First-principles data

HISS predicts that As on O's site in monoclinic HfO2 (space group P21/c) (on the O site with 4 Hf neighbours at a mean 2.20 Å, net spin 0 μB at charge +3 and 1 μB at charge +2, in a metastable form at charge +2) (remark: it has rearranged away from the named sites; one charge is never the lowest (negative U)) has a mass-weighted displacement ΔQ between the charge states (+3/+2) of 4.35 amu^½ Å and a largest displacement of an atom between the charge states (+3/+2) of 0.38 Å.